Calculated properties

ordered Ca$_4$Mg$_{2.5}$Zn$_{0.5}$ (space group Cmmm) by PET-OMAD-S (machine-learned potential) -> atomic volume 31.1 Å³/atom
ordered Cd$_{0.25}$Hg$_{0.5}$Zn$_{0.25}$Te (space group I-4) by sX-LDA -> atomic volume 32.6 Å³/atom